Calculations on LiMg8Au6 (R-3, rhombohedral) with r2SCAN yield a formation energy of -0.53 eV per atom.

Calculations on V8Sn (R-3, rhombohedral) with PBEsol yield an elastic shear modulus of 54 GPa and a Young's modulus of elasticity of 147 GPa.

Calculations on AgZn2AlS4 (I-42m, tetragonal) with r2SCAN yield a r2SCAN-BTE κl ∥ a at room temperature of 4.65 W/m-K, a b-axis lattice thermal conductivity at room temperature from the Boltzmann transport equation with r2SCAN of 4.65 W/m-K, a κph ∥ c (300 K, BTE, r2SCAN) of 3.56 W/m-K, a phonon mean free path at which the normalized cumulative κL reaches 0.5 (BTE with r2SCAN, T = 300 K) of 98.1 nm, an average lattice thermal conductivity κL at room temperature without isotope scattering (Boltzmann transport equation, r2SCAN) of 4.36 W/m-K and a τ_4ph⁻¹/τ_tot⁻¹ for heat-carrying modes (r2SCAN-BTE, T = 300 K) of 23.3 %.

Calculations on β-aluminium titanate (temperature: 300, grain: 20, mass of: Ti, mass: 183.8) with Boltzmann equation in r2SCAN, with Ti's mass set to 183.8 yield a mean LTC at room temperature and 20 nm grain size from BTE calculations with the r2SCAN meta-GGA after changing one element's atomic mass of 3.57 W/m-K.

Calculations on SrMoO4 (C2/m) with HSE06 yield a computed minimum direct band gap of 5.79 eV, a ρ of 3.58 g cm⁻³ and a formation energy ΔEcp relative to the most competing phases of 54 meV/atom. In experiments on SrMoO4 (tetragonal, I41/a), the density is 4.701 g/cm³ (298 K).

Calculations on β-HfMo2O8 (C2/c) with AMSET (on r2SCAN's bands) yield an electron mobility (μe) in the PD of 10.0 cm²/Vs and a mobility μp of holes in the photodiode material of 3.6 cm²/Vs.

Calculations on copper zinc silicon selenide (Pmn2_1, orthorhombic) (temperature: 300, mass of: Si, mass: 72.6) with Boltzmann equation in r2SCAN, with Si's mass set to 72.6 yield an orientation-averaged phonon thermal conductivity at room temperature from the Boltzmann transport equation using r²SCAN and a modified mass for one element of 5.46 W/m-K, a maximum directional κL at room temperature from the r2SCAN phonon Boltzmann transport equation with one element's mass modified of 6.04 W/m-K, a κ_lat along the lowest-conductivity axis (T = 300 K, BTE, r²SCAN, mass of one atomic species changed) of 4.76 W/m-K, a κ_lat anisotropy ratio (max/min) at room temperature from the r2SCAN phonon BTE with mass substitution on a single element of 1.27, a r2SCAN BTE isotope-pure κph at room temperature, averaged over directions, with one element assigned a different mass of 5.50 W/m-K and an average phonon linewidth-to-frequency ratio at room temperature from the r2SCAN Boltzmann transport equation with the mass of one element modified of 2.20 %.

With DD-RSH-CAM with spin-orbit coupling, we obtain for Ra3Y4O9 (R32, rhombohedral) a computed minimum direct energy gap less the fundamental gap with the dielectric-dependent range-separated hybrid DD-RSH-CAM of 0.05 eV.